{"formula": "Ba2PbTiO6", "sg": "Fm-3m", "xc": "r2SCAN", "G-modulus [GPa]": 90, "tensile modulus [GPa]": 225}
{"formula": "Cd28O5S23", "sg": "P-4m2", "xc": "r2SCAN+rVV10", "G-modulus [GPa]": 16, "tensile modulus [GPa]": 45}
{"formula": "hexagonal Hf6BeGe2", "sg": "P-62m, #189", "xc": "r2SCAN", "G-modulus [GPa]": 83, "tensile modulus [GPa]": 205}
{"formula": "rhombohedral CdInSn2O6", "sg": "R3, #146", "xc": "r2SCAN", "G-modulus [GPa]": 48, "tensile modulus [GPa]": 131}